Calculated properties

Formula, Space group, Method, Result
AuCuSe, "Cmme, No. 67", r2SCAN+rVV10, heat of formation 0.0 eV atom⁻¹
BInS3, "P-1, No. 2", r²SCAN, magnetic moment 0.0 μ_B/atom